HgIn4P4S in R3m, (11-20) surface / r²SCAN+rVV10 / ionization energy 5.57 eV